HSE06 on r2SCAN geometries predicts that GaAs (F-43m) at a substitutional Ge doping level of 8.1×10²⁰ cm⁻³ (As-site dopant fraction x = 3.7%) (periodic charge-neutral doping, pristine r2SCAN lattice constants, SOC not included) (remark: not checked against measurements) has a band velocity renormalization v/v_undoped at the Fermi surface (corrected for Brillouin-zone folding) of 1.02, a Bloch character of the unfolded band at the Fermi energy of 86 %, a Ge-projected weight of the band at EF of 9.3 % and a percentage contribution of the replaced atom to the undoped band at the Fermi level of 2.7 %.

ωB97M-V without VV10//ωB97X-D3(BJ) predicts that gaseous SiH(NCO) (name: hydrido(isocyanato)silicon) has a dipole moment of 1.40 D.

r2SCAN meta-GGA gives c-Si (Fd-3m) containing 1.5×10²¹ In atoms per cm³ on lattice sites (3.12 at.%) (periodic dopants in the neutral charge state, lattice vectors of the r2SCAN-relaxed undoped host) (remark: not checked against measurements) a SOC-induced change in E_VBM − EF (undoped host, rigid-band approximation, same hole concentration) of 0.015 eV.

r2SCAN + Boltzmann transport with a constant mean free path gives Ir6Sn5B2 (space group P-62m) (r2SCAN structure) (remark: this method missed its lab check; the bands' parts of the mean Hall coefficient nearly cancel, so unequal scattering could change even its sign) an effective carrier density derived from the magnitude of the averaged Hall coefficient at 295 K of 3.99 ×10²² cm⁻³ and a Hall mobility per nm of mean free path at 295 K of 0.544 cm²/Vs.

PBEsol on HSE06 geometries predicts that a regular C-C bond with added H (charge +1; 0.2 Å into the 4H-SiC from the interface at the Si face (0001) of 4H-SiC; nearest its centre are C at 1.1 Å, H at 1.4 Å and C at 1.5 Å) in a stack of model 4 of SiO2 on polar 4H-SiC surfaces (remark: atoms' shifts narrowly missed their lab check; one small model of the interface; the passivant doesn't stay bonded at the defect) has a change in initial-state O 1s binding energy caused by the defect at one atom 2.7 Å from its centre of 0.66 eV, a change in initial-state C 1s binding energy caused by the defect at one atom 2.8 Å from its centre of 0.34 eV, a change in initial-state Si 2p binding energy caused by the defect at one atom 3.1 Å from its centre of 0.42 eV, a change in initial-state O 1s binding energy caused by the defect at one atom 3.1 Å from its centre of 1.35 eV, a change in initial-state Si 2p binding energy caused by the defect at one atom 3.6 Å from its centre of 0.80 eV and a change in initial-state Si 2p binding energy caused by the defect at one atom 3.8 Å from its centre of 1.27 eV.

r2SCAN+rVV10 gives the reaction O-H* + TiCl4 → O-TiCl3* + HCl at a full inhibitor layer of butanethiol (bound by BuSH + OH* → C4H9S* + H2O; 2.7 per nm²) on a-TiO2 with a surface OH coverage of 4.1 per nm² (simulation cell cross-section 1.46 nm²) (remark: an unconfirmed saddle; one patch of a glass that a learned potential made) a reacting H-Cl distance at the transition state of 1.40 Å, a reacting Ti-O distance at the transition state of 1.95 Å, a reacting O-H distance at the transition state of 1.45 Å and a reacting Ti-Cl distance at the transition state of 3.30 Å.

r2SCAN+rVV10 gives Nb adatom on a free-standing GaS monolayer containing a single top-layer S vacancy (saddle-point geometry for through-sheet diffusion) a Δz from the sheet mid-plane (positive upward) of -1.49 Å, a q_Bader(Nb) of 1.17 e, a Hirshfeld spin population of Nb, N↑ − N↓ of 0.56 Bohr magnetons, a total spin magnetic moment of 1 Bohr magnetons, a closest Nb–S distance of 2.29 Å and a closest Nb–Ga distance of 2.37 Å.

HSE06-D3(BJ)//r2SCAN+rVV10 predicts that the reaction Si-H* + MoO2Cl2 → Si-MoO2Cl* + HCl (with one of its O inserted into a bond of the surface) on dimerized Si(100)-(2×1) surface saturated with one H atom per dimer atom (simulation cell cross-section 1.18 nm²) (remark: not checked against measurements; other bonds change too) has a reaction energy with the products still adsorbed, referenced to the separated reactants of -0.41 eV.